Calculated properties

SevenNet-0 (machine-learned potential) run on CuGeO₂, sheet finished: formation energy = -0.79 eV per atom